First-principles data

With r²SCAN+rVV10, we obtain for Mg2HfSn2Se8 (space group C2/m) a formation energy from the elements of -0.98 eV/atom.

Calculations on K4SiSeS3 (space group P-43n) with r²SCAN+rVV10 yield a formation energy from the elements of -1.36 eV/atom.

With r²SCANh, we obtain for Sr2BeSb2 (space group P4_2/mcm) a formation energy from the elements of -0.91 eV/atom.

With r2SCAN, we obtain for Na6Cu7O14 (space group C2/m) a formation energy from the elements of -1.05 eV/atom.

With r²SCAN+rVV10, we obtain for Li4BiTa2SbO12 (space group Pc) a formation energy from the elements of -2.31 eV/atom.

Calculations on RbScO2 (space group R-3m) with r2SCAN yield a formation energy from the elements of -2.93 eV/atom.

Calculations on V3Si (space group P42/n) with PBEsol yield a formation energy from the elements of -0.38 eV/atom. Experimentally, V3Si (Pm-3n) has a formation enthalpy of -36 kcal/mol (298 K).

Calculations on KGaAs2O7 (space group P-1) with r2SCAN yield a formation energy from the elements of -1.68 eV/atom.

With r2SCAN, we obtain for Cs2NiPt3Ge4 (space group I2_12_12_1) a formation energy from the elements of -0.43 eV/atom.

Calculations on Ba2GaTaO6 (space group Fm-3m) with r2SCAN yield a formation energy from the elements of -3.01 eV/atom.

Calculations on Ta10O11 (space group P4/mmm) with r2SCAN yield a formation energy from the elements of -2.23 eV/atom.

With r2SCAN, we obtain for Ga2Hf5N3 (space group R-3m) a formation energy from the elements of -1.34 eV/atom.

Calculations on Bi4Cu8O4S7 (space group P2/m) with r²SCAN+rVV10 yield a formation energy from the elements of -0.60 eV/atom.

Calculations on CaTi3O5 (space group P2_1/m) with r²SCAN+U yield a formation energy from the elements of -3.09 eV/atom.

Calculations on OsAl2 (space group I4/mmm) with r²SCAN+rVV10 yield a formation energy from the elements of -0.61 eV/atom.

Calculations on YBe2AlB12 (space group C2/c) with r2SCAN yield a formation energy from the elements of -0.18 eV/atom.